When the surface reaction SiI(ads) → I(ads) + Si(ads) on Si-terminated C54-phase TiSi₂(111) is calculated with rev-vdW-DF2 (remark: the saddle is mainly another motion than the bond's breaking), the Si-I distance in the transition state (breaking bond) is 2.59 Å, the magnitude of the transition state's imaginary frequency (rigid slab) is 26 cm-1, the net Bader charge on the adsorbate in the transition state is -0.39 e and the zero-point correction to the forward barrier is -0.01 eV.
We ran rev-vdW-DF2 on bond scission in SiIN(CH₃)₂* yielding SiN(CH₃)₂* + I* on hexagonal MoSi₂(101̄1) terminated by Si atoms (remark: the saddle has no imaginary mode on a rigid slab) and found that its Si-I distance in the transition state (breaking bond) is 2.75 Å, its net Bader charge on the adsorbate in the transition state is -0.22 e and its zero-point correction to the forward barrier is -0.03 eV.